Calculated properties

N_O + H near the interface of amorphous Al₂O₃ on amorphous InGaZnO₄, z = 2.7 Å into amorphous Al₂O₃, with z = 0 at interface 1; DFT-HSE06 (remark: one site in one model; includes a wider rearrangement of the stack; not checked against measurements); binding energy (positive if bound) relative to interstitial H 5.2 Å into the amorphous Al2O3 (Fermi level at the CBM of amorphous InGaZnO4) 0.54 eV